* CaLa2Ga3 in P4/mmm, #123: HISS density of states within about 0.2 eV of the Fermi energy 0.556 states/eV per atom
* Ca2YS3 in P-3m1, #164, uniaxially strained by +3% along [0001]: r2SCAN+D3(BJ) density of states within about 0.2 eV of the Fermi energy 0.211 states/eV per atom, strain energy E_s 6.161 meV/atom, stress along the uniaxial loading direction (positive for tension) 3.058 GPa
* HfMnAu4 in P4/mmm, #123, pressure: 4 GPa: HSE12s density of states within about 0.2 eV of the Fermi energy 0.265 states/eV per atom, degree of spin polarisation around E_F 15.56 %, maximum spin magnetic moment on a single atom 4.594 μ_B
* Ta3Au in P4/mmm, #123: r²SCAN density of states within about 0.2 eV of the Fermi energy 0.862 states/eV per atom, avg. Fermi velocity v_F 3.928 10⁵ m/s, G_Hill 60.87 GPa, VRH Young's modulus 166.3 GPa, elastic modulus C11 267.8 GPa, elastic modulus C12 198.8 GPa
* TiRhAg2 in I4/mmm, #139: PBEsol density of states within about 0.2 eV of the Fermi energy 0.418 states/eV per atom, avg. Fermi velocity v_F 4.033 10⁵ m/s
* V3Nb5 in P4/mmm, #123, with the lattice vectors of V3Mo5: r²SCAN density of states within about 0.2 eV of the Fermi energy 1.417 states/eV per atom
* LuAlSi2 in P-3m1, #164: MS2 (remark: doubtful) density of states within about 0.2 eV of the Fermi energy 0.261 states/eV per atom
* W2CrSi2C5 in P3m1, #156, with the lattice vectors of W2HfSi2C5: LDA density of states within about 0.2 eV of the Fermi energy 0.440 states/eV per atom, degree of spin polarisation around E_F -9.13 %, maximum spin magnetic moment on a single atom 1.605 μ_B
* LaYGa2 in P4/mmm, #123: HISS density of states within about 0.2 eV of the Fermi energy 0.376 states/eV per atom, avg. Fermi velocity v_F 6.057 10⁵ m/s, G_Hill 37.86 GPa, VRH Young's modulus 94.65 GPa, elastic modulus C11 89.10 GPa, elastic modulus C12 51.82 GPa
* V3N in P6322: r²SCAN density of states within about 0.2 eV of the Fermi energy 1.109 states/eV per atom
* BaLiIn3 in I-4m2, #119: PBEsol density of states within about 0.2 eV of the Fermi energy 0.430 states/eV per atom, G_Hill 23.77 GPa, VRH Young's modulus 58.52 GPa, elastic modulus C11 68.93 GPa, elastic modulus C12 12.72 GPa, elastic modulus C13 24.66 GPa
* SrMgYWO6 in Cm, #8, with the lattice vectors of CaMgYWO6: r²SCAN density of states within about 0.2 eV of the Fermi energy 0.486 states/eV per atom
* Ni2In in Fd-3m, #227: PBEsol density of states within about 0.2 eV of the Fermi energy 1.296 states/eV per atom
* Ti2InN in R-3m, #166: WC density of states within about 0.2 eV of the Fermi energy 0.626 states/eV per atom, avg. Fermi velocity v_F 2.414 10⁵ m/s
* Zr2TiN in P63/mmc: PBEsol density of states within about 0.2 eV of the Fermi energy 0.952 states/eV per atom, G_Hill 69.98 GPa, VRH Young's modulus 180.1 GPa, elastic modulus C11 256.9 GPa, elastic modulus C12 112.5 GPa, elastic modulus C13 69.72 GPa
* NbW3 in Fm-3m, #225: LAK density of states within about 0.2 eV of the Fermi energy 0.378 states/eV per atom, avg. Fermi velocity v_F 8.124 10⁵ m/s